Rh (space group Fm-3m), randomly placed Sn atoms on Rh sites, 2.9 per 100 lattice sites, atoms at rest, averaged over directions by LDA + Kubo-Greenwood on PBEsol geometries → residual resistivity 10.3 μΩ cm, residual resistivity per defect concentration 3.6 μΩ cm per % of sites